Simulation summary

ordered AlAs0.5Sb0.5 (space group R3m) (+2% biaxial strain in the (11-20) plane, other dimensions held) was studied in DFT-PBE (remark: without LO-TO splitting), where its maximum zone-center phonon frequency (no LO-TO splitting) equals 328 cm⁻¹. barium calcium titanium oxide (BaCaTi2O6) (space group P4/mmm) (+1% uniaxial strain along [001]) was studied in rigid-ion Morse (force field), where its elastic strain energy equals 0.634 meV atom⁻¹ and its applied uniaxial stress (σ > 0 for tension) equals 1.637 GPa.